formula; system; method; remark; switching barrier [meV per formula unit]; energy of the reversed state relative to the start, with the dopants left in place [meV per formula unit]; spontaneous polarization (half the charge switched along c) [μC/cm²]
vacancy-compensated In-doped Pca2₁ ZrO2, In on 6.25% of cation sites and vacancies on 1.56% of O sites; (001) film, +2% biaxial strain, Zr30In2O63 SQS cell, homogeneous polarization switching via Pbcm with O crossing the cation planes; DFT (PBEsol); not checked against measurements; 152.3; 11.4; 69.4
wurtzite Al0.67Sc0.33N co-doped with Mg (2.08% of cation sites) and Si (2.08% of cation sites); fully relaxed, one Al30Sc16SiMgN48 SQS, uniform switching through the layered hexagonal (P6_3/mmc) structure; r2SCAN meta-GGA; not checked against measurements; 93.0; 6.0; 111.8